First-principles data

Compound  Symmetry  Case  Functional  Result
tetragonal ordered W0.75Mo0.25O3  P4  -  PBE  volume 14 Å³/atom
orthorhombic In3Na5O4  Pmm2  ε_[010] = -0.5%, uniaxial  r²SCAN  volume 18 Å³/atom
ZnTe  F-43m  +2.25% biaxial strain in the (001) plane  PBEsol  energy relative to the unstrained cell 5.358 meV/atom; mean in-plane stress, positive in tension 1.381 GPa
orthorhombic MoWO5  Amm2  -  CHGNet 0.3.0 (machine-learned potential)  volume 14 Å³/atom
orthorhombic WS3  Imma  under biaxial strain of +2% in the (010) plane, other dimensions fixed  optB88-vdW  density of states within about 0.2 eV of the Fermi level 0.570 states/eV per atom
rhombohedral ordered In0.5Ga0.5Se0.5Te0.5  R3m  -  PET-OMAD-S+D3(BJ) (machine-learned potential)  shear modulus (Hill average) 19.96 GPa; Young's modulus (Hill average) 50.22 GPa; elastic constant C11 73.79 GPa; elastic constant C12 24.48 GPa; elastic constant C13 17.34 GPa; elastic constant C33 51.92 GPa
double perovskite Sr2AlSbO6  -  at 20 GPa  HSE06@PBE  calculated smallest direct gap 4.920 eV
cubic RuNi2Sn  Fm-3m  -  PBE  density of states within about 0.2 eV of the Fermi level 1.306 states/eV per atom; mean Fermi velocity 1.539 10⁵ m/s